Calculated properties

When AgCuInGaSe4 in I-4 (+1% biaxial strain in the (100) plane) is calculated with SOGGA, the volume is 24.1 Å³ per atom.

When BaGe2O3 in C2/c (at 2 gigapascals) is calculated with r²SCAN, the volume is 18.1 Å³ per atom.

When Rh5RuAl6 in Cmmm is calculated with HSE06, the volume is 13.0 Å³ per atom.

When Sn5Se4Te in I4/mmm is calculated with PBEsol, the volume is 27.3 Å³ per atom.